DFT results

Li₂SiF₆ in P4₂/mnm by r²SCAN => E_form -3.4 eV atom⁻¹ [observed: Li2SiF6 (P321): formation enthalpy -3.319 eV/atom (298 K)]
KPa₂As₃ in P3̄m1 by GGA-PBE => E_form -0.9 eV atom⁻¹
GeAsSe in Pnna by r²SCAN+D4 => E_form -0.2 eV atom⁻¹
Pd2ZrAl in P63/mmc by r²SCAN => E_form -0.9 eV atom⁻¹
olivine-type Mg₂GeSe₄ by r²SCAN+rVV10 => E_form -1.0 eV atom⁻¹
TbThAl₄ in P6/mmm by r²SCAN => E_form -0.5 eV atom⁻¹
ThIr5 in P6/mmm by GGA-PBE => E_form -0.4 eV atom⁻¹
LiPbOBr in P4/nmm by HSE06+D3 => E_form -1.3 eV atom⁻¹